| Compound | Space group | Case | Theory | Remark | Result |
|---|---|---|---|---|---|
| monoclinic zirconium(IV) oxide | P2<sub>1</sub>/c, monoclinic | Sr<sub>Zr</sub>-C<sub>O</sub> pair, charge +1, spin 1/2, on the O site with 3 Zr at a mean 2.09 Å, about C1 symmetry, nucleus: O with 4 Zr at 2.13 to 2.28 Å, 3.09 Å from the atom with the most spin | DD-PBE0 on HSE06 geometries | this charge is never the stable one | Fermi contact hyperfine coupling a<sub>iso</sub> of ¹⁷O -5.72 MHz; anisotropic ¹⁷O hyperfine coupling constant b (A∥ = a + 2b) -4.31 MHz; ¹⁷O NQCC 0.39 MHz; ∫(ρ↑ − ρ↓) dV over the atom's Voronoi cell 0.032 electrons |
| pristine Pt(111) | - | surface Pt atom (bonded to 9 Pt, and to O of the adsorbate; level with the adsorbate-free surface's top heavy atom; one of 2 alike) beside the adsorbed product of the step OMe* → O* + CH3* (earlier: OMe is adsorbed alone), adsorbed at an areal density of 0.94/nm² | r2SCAN+rVV10 | the program warned about the relaxation's electronic state; the product may have lower forms | shortest Pt-Pt bond distance 2.68 Å; maximum Pt–Pt bond length 3.11 Å; platinum–oxygen bond distance to the adsorbate 2.00 Å |
| F diffusion into the Al-terminated θ-CuAl<sub>2</sub>(001) surface | - | F overlayer of areal density 9.6 nm⁻² (7 atoms per cell), most weakly held atom penetrating from its optimal site on the surface to its optimal site no more than 2.15 Å beneath it, remainder left adsorbed | rev-vdW-DF2 + harmonic transition-state theory | not checked against measurements; the layer reconstructs the surface, and other reconstructions may be lower; a whole plane shifted sideways, so it may depend on the slab's size; the saddle leads to a state with a displaced host atom | log₁₀(k/s⁻¹) at 200 °C -2.0; log₁₀(k/s⁻¹) at 300 °C 0.6; log₁₀(k/s⁻¹) at 400 °C 2.4 |
| ordered Mg<sub>0.25</sub>Zn<sub>0.75</sub>Se | P-43m, cubic | Zr<sub>Mg</sub>, chemically ordered alloy | DD-RSH-CAM | - | distance between Zr and its nearest neighbor Se in the +2 charge state 2.52 Å; Δr(Zr) from the lattice site, q = +2 0.01 Å; distance between Zr and its nearest neighbor Se in the 0 charge state 2.65 Å; Δr(Zr) from the lattice site, q = 0 0.01 Å |
| ordered Ga<sub>0.75</sub>Al<sub>0.25</sub>P | P-43m, cubic | As<sub>Al</sub>, chemically ordered alloy | r2SCAN with HSE06 band edges | - | upper limit of the stable charge-state range 2 e |
| non-crystalline In-Zn oxide of metal composition In:Zn = 1:5 | - | O atom (bonded to 1 In and 3 Zn; 3.14 Å from the defect) at an O vacancy (charge 0; the missing O was bonded to 1 In and 3 Zn; nearest metals Zn at 1.7 Å, In at 1.8 Å, Zn at 2.1 Å, Zn at 2.2 Å and Zn at 3.2 Å) | r2SCAN | not checked against measurements; a learned potential made the glass; includes a lasting rearrangement of the glass; with the core hole its sign may differ | initial-state O 1s core-level binding energy shift relative to the O average in the defect-free film -0.03 eV; ΔE<sub>B</sub>(O 1s, initial state) with respect to the same site in the defect-free cell 0.07 eV |
| the gas-phase ligand exchange Ti(CH3)2Cp2 + AlH3 → TiH(CH3)2Cp + AlH2Cp | - | - | PBE0-D3(BJ)//ωB97X-D3(BJ) | not checked against measurements | relative enthalpy ΔH of the singlet TS in step 1 of 2 at 298 K (separated reactants as zero) 29.5 kJ mol⁻¹ |
| initially clean, unterminated 4H-SiC(11-20) after adsorbing 22.4 nm⁻² of H | - | 1.07 nm² surface cell | r2SCAN+rVV10 | a rebuilt layer, which a real surface needn't reach | no. of broken back bonds (whole cell) 4 |
| aqueous cleavage of the Si-Sb bond of SiH2(OH)-SbH2 (a cluster model of antimony-doped silicon) by water (helped by NH3) | - | 3 additional explicit water molecules, 1 M etchant, associative mechanism | ωB97M-V/SMD//B3LYP-D4 | this method missed its lab check | electronic energy of the post-reaction complex with respect to the separated reactants -103.5 kJ mol⁻¹ |
| quartz (silicon(IV) oxide) | P3<sub>2</sub>21, trigonal | F<sub>i</sub>, spin-polarized, total moment 1 μB at charge state 0 and 0 μB at charge state -1 | HSE06 | - | offset ΔQ of the potential energy curve minima for charge states 0 and -1 4.30 amu^½ Å; largest atom displacement on changing charge state, 0/-1 0.48 Å |
| OH-terminated amorphous InGaZnO<sub>4</sub> (6.9 OH/nm²) | - | reaction O-Hf(C5H5)(NMe2)2* + H2O → O-Hf(C5H5)(NMe2)(OH)* + HNMe2 (co-reactant's ligand exchange; following O-H* + HfCp(NMe2)3 → O-Hf(C5H5)(NMe2)2* + HNMe2; the grafted Hf is bonded to two O of the surface), 1.16 nm² surface cell | rev-vdW-DF2//r2SCAN+rVV10 | not checked against measurements; one patch of a glass that a learned potential made | adsorption energy prior to reaction, negative for binding -0.88 eV; reaction energy from separated reactants to separated products 0.50 eV; energy of the separated products relative to the separated reactants, at the best site found -0.52 eV; reaction energy ΔE, separated reactants → adsorbed products (before desorption) -1.19 eV; energy cost of desorbing the gaseous product from the surface 1.69 eV |
| SnCl<sub>2</sub>···CH<sub>3</sub>CH<sub>2</sub>OH precursor complex on the gas-phase protolysis pathway to Sn(CH<sub>3</sub>CH<sub>2</sub>O)Cl + HCl | - | singlet state | ωB97M-V//ωB97X-D3(BJ) | not checked against measurements | enthalpy relative to the separated reactants at 298 K -78.3 kJ mol⁻¹ |